First-principles data

Crystal; Symmetry; Case; Theory; Remark; Result
(010)-oriented monoclinic HfO2 between two (001)-oriented TiN electrodes with O added at an areal density of 7.5 nm⁻²; -; "Hf atom (bonded to 7 O at 2.05 to 2.40 Å and 1 F at 2.69 Å; bonded to the added F; 3.2 Å into the monoclinic HfO2(010) from the electrode's outer plane) at interstitial F (0.6 Å outside the electrode's outer plane) in a stack"; PBEsol ΔSCF on r²SCAN geometries; "atoms' shifts narrowly missed their lab check; one small model of the interface; includes a wider rearrangement of the stack; atoms move off their sites; the frozen core made Hf's shifts 21% too large in test molecules"; "ΔBE (Hf 4f, same atom, with defect minus without) 0.23 eV; ΔEB^initial(Hf 4f) vs. the same atom without the defect 0.26 eV; core-hole screening contribution to the Hf 4f shift with respect to the same atom in the absence of the defect -0.03 eV"
W(110)/m-HfO2(010)/W(110) stack with 5.6 extra O atoms per nm²; -; "Hf atom (bonded to 6 O at 1.96 to 2.61 Å; 2.8 Å from the defect's centre; 2.8 Å into the monoclinic HfO2(010) from the electrode's outer plane) at an O vacancy (3.9 Å into the monoclinic HfO2(010) from the electrode's outer plane) in a stack"; LAK ΔSCF on r²SCAN geometries; "atoms' shifts narrowly missed their lab check; one small model of the interface; includes a wider rearrangement of the stack; without the defect, a final state screened by an electron from the metal, up to 1 eV under the poorly screened one; a final state screened by an electron from the metal, up to 1 eV under the poorly screened one; the frozen core made Hf's shifts 21% too large in test molecules"; ΔBE (Hf 4f, same atom, with defect minus without) -1.11 eV
hafnon (HfSiO4); -; vacancy-F pair (V_Si–F_O), charge -3, atom: Hf with 7 O at 1.97 to 2.41 Å and 1 F at 2.21 Å, 2.2 Å from the defect; r²SCAN ΔSCF; "such values missed their lab check, which had only other elements; the frozen core may make Hf's shifts 10 to 20% too large"; "Hf 4f BE shift vs. pristine crystal -1.21 eV; Hf 4f initial-state CLS vs. defect-free bulk -1.25 eV; core-hole screening component of the hafnium 4f XPS chemical shift vs. the defect-free crystal 0.04 eV"
monoclinic ZrO2; P21/c; Hf on Zr's site next to Nb on Zr's site, charge +1, atom: Hf with 7 O at 2.05 to 2.24 Å, part of the defect; r²SCAN ΔSCF; "such values missed their lab check, which had only other elements; the frozen core may make Hf's shifts 10 to 20% too large"; "Hf 4f XPS chemical shift vs. Hf on the Zr site (q = 0) 0.13 eV; Hf 4f initial-state CLS vs. Hf_Zr (q = 0) 0.13 eV; final-state relaxation contribution to the Hf 4f BE shift (reference: Hf on the Zr sublattice at charge 0) 0.00 eV"
monoclinic HfO2; #14; Co at an interstitial site, charge -1, atom: Hf with 7 O at 2.04 to 2.35 Å and 1 Co at 2.57 Å, 2.6 Å from the defect; HSE06 ΔSCF on r²SCAN geometries; "such values missed their lab check, which had only other elements; the frozen core may make Hf's shifts 10 to 20% too large"; Hf 4f BE shift vs. pristine crystal -1.18 eV
o-phase Hf0.5Zr0.5O2(100) on an amorphous Al2O3 layer; -; "Hf atom (bonded to 6 O at 2.01 to 2.22 Å; 2.2 Å from the defect's centre; 1.1 Å into the orthorhombic Hf0.5Zr0.5O2 from the interface) at an O vacancy (charge +2; at the interface) in a stack"; PBEsol ΔSCF on HSE06 geometries; "atoms' shifts narrowly missed their lab check; one small model of the interface; the alloy is an ordered stand-in; the frozen core made Hf's shifts 21% too large in test molecules"; "Hf 4f BE shift with respect to the mean line of pristine o-Hf0.5Zr0.5O2 0.97 eV; Hf 4f initial-state shift relative to the mean line in orthorhombic-phase Hf0.5Zr0.5O2 without the defect 0.88 eV; Hf 4f core-level shift due to final-state effects, taking as reference the mean line inside the defect-free orthorhombic Hf0.5Zr0.5O2 film 0.09 eV"
a-HfO2/a-Al2O3 stack; -; "Hf atom (bonded to 1 H at 1.98 Å and 6 O at 2.03 to 2.30 Å; bonded to the added H; 5.7 Å into the amorphous HfO2 from the other interface) at interstitial H (charge -1; 4.2 Å into the amorphous HfO2 from the interface) in a stack"; PBEsol ΔSCF on HSE06 geometries; "atoms' shifts narrowly missed their lab check; one small model of the interface; includes a wider rearrangement of the stack; the frozen core made Hf's shifts 21% too large in test molecules"; "Hf 4f BE shift (reference: mean peak position inside the amorphous HfO2, defect absent) -0.52 eV; Hf 4f binding energy shift due to initial-state effects, relative to the line averaged over the interior of the amorphous HfO2 before the defect is introduced -0.49 eV; Hf 4f binding energy shift arising from final-state effects, relative to the average line inside the amorphous HfO2 in the absence of the defect -0.03 eV"